r2SCAN run on CuZrTiO5 [P212121], at 600 K finished: percentage ratio of third-order to harmonic forces under classical thermal sampling = 21, percentage contribution of four-phonon processes to the scattering of heat-carrying phonons = 11, coherences' conductivity κC as a percentage of total lattice thermal conductivity = 47
r2SCAN run on hexagonal AlInO3 [P63/mmc], temp. 300 K finished: percentage ratio of third-order to harmonic forces under classical thermal sampling = 14, percentage contribution of four-phonon processes to the scattering of heat-carrying phonons = 3, coherences' conductivity κC as a percentage of total lattice thermal conductivity = 1
r2SCAN+U run on orthorhombic Cr2PtO6 [Pnnm], temp. 600 K finished: percentage ratio of third-order to harmonic forces under classical thermal sampling = 18, percentage contribution of four-phonon processes to the scattering of heat-carrying phonons = 4, coherences' conductivity κC as a percentage of total lattice thermal conductivity = 3
r2SCAN run on cubic Mg2Na2P3O9N [P213], temp. 300 K finished: percentage ratio of third-order to harmonic forces under classical thermal sampling = 13, percentage contribution of four-phonon processes to the scattering of heat-carrying phonons = 15, coherences' conductivity κC as a percentage of total lattice thermal conductivity = 26
r2SCAN run on trigonal Ti6O [P-31m], temp. 300 K finished: percentage ratio of third-order to harmonic forces under classical thermal sampling = 15, percentage contribution of four-phonon processes to the scattering of heat-carrying phonons = 3, coherences' conductivity κC as a percentage of total lattice thermal conductivity = 1
r2SCAN run on trigonal Zn4CdS5 [P3m1], temp. 300 K finished: percentage ratio of third-order to harmonic forces under classical thermal sampling = 21, percentage contribution of four-phonon processes to the scattering of heat-carrying phonons = 20, coherences' conductivity κC as a percentage of total lattice thermal conductivity = 2
r2SCAN run on hexagonal ditungsten nitride [P63/mmc], temp. 600 K finished: percentage ratio of third-order to harmonic forces under classical thermal sampling = 17, percentage contribution of four-phonon processes to the scattering of heat-carrying phonons = 19, coherences' conductivity κC as a percentage of total lattice thermal conductivity = 0.00
r2SCAN run on HP-KB3O5 [C2/c], at 300 K finished: percentage ratio of third-order to harmonic forces under classical thermal sampling = 11, percentage contribution of four-phonon processes to the scattering of heat-carrying phonons = 16, coherences' conductivity κC as a percentage of total lattice thermal conductivity = 20